Simulation summary

[PET-OMat-S (machine-learned potential)] trigonal Rb2PbCl6 (rubidium hexachloroplumbate) (P-3m1): formation energy = -1.47 eV per atom; vs measured: Rb2PbCl6 (Fm-3m): formation enthalpy -1293 kJ/mol (single crystal, 298 K)